First-principles data

compound; space group; functional; remark; result
K₄Sn₅Si₇P₁₂; #6; PET-OMAD-S (machine-learned potential); -; "shear modulus (Hill average) 16.61 GPa; Young's modulus (Hill average) 38.86 GPa; highest zone-centre vibration of the computed cell 496.3 cm⁻¹; energy of mixing from KSn3P3 and KSi3P3 in the Pnma structure 12.41 meV/atom; Poisson's ratio (Hill average) 0.170; longitudinal speed of sound in a polycrystal 3.562 km/s"
In3Ga2AlN6; Cm; GFN1-xTB (tight binding); -; "shear modulus (Hill average) 37.63 GPa; Young's modulus (Hill average) 98.71 GPa; highest zone-centre vibration of the computed cell 508.1 cm⁻¹; energy of mixing from Ga5AlN6 and In5AlN6 in the P31m structure -61.92 meV/atom; Poisson's ratio (Hill average) 0.311; Vickers hardness (empirical estimate) 5.682 GPa"
PtPdSi₂; #11; MACE-MPA-0 (machine-learned potential); -; "shear modulus (Hill average) 65.66 GPa; Young's modulus (Hill average) 173.8 GPa; Poisson's ratio (Hill average) 0.323"
Zr₃Sn₃N₈; #166; PET-OMat-S (machine-learned potential); -; "shear modulus (Hill average) 87.24 GPa; Young's modulus (Hill average) 223.3 GPa; elastic constant C11 314.5 GPa; elastic constant C12 106.3 GPa; elastic constant C13 91.48 GPa; elastic constant C33 315.3 GPa"
chalcopyrite copper aluminum diselenide; -; DFT (PBE); -; "shear modulus (Hill average) 28.76 GPa; Young's modulus (Hill average) 75.05 GPa; elastic constant C11 88.07 GPa; elastic constant C12 50.48 GPa; elastic constant C13 52.61 GPa; elastic constant C33 89.34 GPa"
Li₂TaNbO₆; #146; PET-OMat-S (machine-learned potential); -; "shear modulus (Hill average) 67.98 GPa; Young's modulus (Hill average) 170.2 GPa; energy of mixing from LiTaO3 and LiNbO3 in the R3c structure 2.717 meV/atom; Poisson's ratio (Hill average) 0.252; longitudinal speed of sound in a polycrystal 5.930 km/s; transverse speed of sound in a polycrystal 3.415 km/s"
Mg₆P₃Br₂Cl; #155; PET-OMAD-S+D3(BJ) (machine-learned potential); -; "shear modulus (Hill average) 16.72 GPa; Young's modulus (Hill average) 45.33 GPa; highest zone-centre vibration of the computed cell 315.9 cm⁻¹; energy of mixing from Mg2PCl and Mg2PBr in the P-6m2 structure -0.252 meV/atom; Poisson's ratio (Hill average) 0.356"
VTaO₄; #119; SevenNet-l3i5 (machine-learned potential); -; "shear modulus (Hill average) 46.07 GPa; Young's modulus (Hill average) 125.1 GPa; elastic constant C11 307.7 GPa; elastic constant C12 148.3 GPa; elastic constant C13 96.88 GPa; elastic constant C33 144.7 GPa"
In4AlGaAs6; Cm; DFT (PBEsol); -; "shear modulus (Hill average) 29.97 GPa; Young's modulus (Hill average) 76.97 GPa; highest zone-centre vibration of the computed cell 339.3 cm⁻¹; energy of mixing from In2GaAs3 and In2AlAs3 in the Cm structure 0.723 meV/atom; Poisson's ratio (Hill average) 0.284; Vickers hardness (empirical estimate) 4.526 GPa"
PtPdSi; #12; SevenNet-l3i5 (machine-learned potential); doubtful; "shear modulus (Hill average) 32.48 GPa; Young's modulus (Hill average) 92.20 GPa; Poisson's ratio (Hill average) 0.419; longitudinal speed of sound in a polycrystal 4.493 km/s; transverse speed of sound in a polycrystal 1.675 km/s; elastic Debye temperature 225.7 K"
CsScMoWO₈; #156; DFT (r2SCAN); -; "shear modulus (Hill average) 19.42 GPa; Young's modulus (Hill average) 47.84 GPa; highest zone-centre vibration of the computed cell 1013 cm⁻¹; energy of mixing from CsScMo2O8 and CsScW2O8 in the P-3m1 structure 0.039 meV/atom; Poisson's ratio (Hill average) 0.232; longitudinal speed of sound in a polycrystal 3.699 km/s"
Hg₂Zn₃S₄Se; #160; PET-OMAD-S (machine-learned potential); -; "shear modulus (Hill average) 22.86 GPa; Young's modulus (Hill average) 61.38 GPa; elastic constant C11 92.58 GPa; elastic constant C12 50.41 GPa; elastic constant C13 45.76 GPa; elastic constant C33 118.0 GPa"
CaZnCu₄; #187; MACE-MPA-0 (machine-learned potential); -; "shear modulus (Hill average) 35.60 GPa; Young's modulus (Hill average) 92.69 GPa; highest zone-centre vibration of the computed cell 229.7 cm⁻¹; energy of mixing from CaCu5 and CaZn5 in the P6/mmm structure -5.363 meV/atom; Poisson's ratio (Hill average) 0.302; longitudinal speed of sound in a polycrystal 4.458 km/s"
Cd2TiSnO6; R3; MACE-MPA-0 (machine-learned potential); -; "shear modulus (Hill average) 39.30 GPa; Young's modulus (Hill average) 107.5 GPa; highest zone-centre vibration of the computed cell 621.2 cm⁻¹; energy of mixing from CdSnO3 and CdTiO3 in the R-3 structure 29.11 meV/atom; Poisson's ratio (Hill average) 0.367; longitudinal speed of sound in a polycrystal 5.469 km/s"
ScInGa₂O₆; #146; DFT (PBE); -; "shear modulus (Hill average) 69.04 GPa; Young's modulus (Hill average) 181.4 GPa; elastic constant C11 296.4 GPa; elastic constant C12 147.1 GPa; elastic constant C13 94.18 GPa; elastic constant C33 227.4 GPa"
K₄I₂BrCl; #139; PET-OMat-S (machine-learned potential); -; "shear modulus (Hill average) 6.10 GPa; Young's modulus (Hill average) 15.98 GPa; highest zone-centre vibration of the computed cell 119.7 cm⁻¹; Poisson's ratio (Hill average) 0.310; longitudinal speed of sound in a polycrystal 2.715 km/s; transverse speed of sound in a polycrystal 1.424 km/s"